| compound | space group | theory | total magnetic moment per atom [μ_B/atom] |
|---|---|---|---|
| orthorhombic FeSbO4 | No. 65 | r2SCAN+U | 0.00 |
| triclinic C17H19MnO2 | No. 2 | r2SCAN+rVV10 | 0.00 |
| Rb2NpF6 | P-31m | DFT-r2SCAN | 0.33 |
| trigonal MnY6Si2S14 | No. 143 | DFT-r2SCAN | 0.00 |
| orthorhombic intermetallic HfMnAl | No. 38 | DFT-r2SCAN | 0.33 |
| monoclinic C6H12N2NiO6 | No. 4 | r2SCAN+U+rVV10 | 0.07 |
| tetragonal lanthanum manganese copper germanide (La2Mn3CuGe4) | No. 115 | DFT-r2SCAN | 0.00 |
| tetragonal Fe2Ba2OS2F2 | No. 139 | DFT-r2SCAN | 0.00 |
| tetragonal nickel palladium arsenide (NiPd5As) | No. 123 | DFT-r2SCAN | 0.00 |
| monoclinic NpCe2N2Se2 | No. 12 | DFT-r2SCAN | 0.71 |
| orthorhombic Ti2Y2LiO5S2 | No. 71 | DFT-r2SCAN | 0.07 |
| tetragonal Mn2Ba2OSe2F2 | No. 139 | DFT-r2SCAN | 0.00 |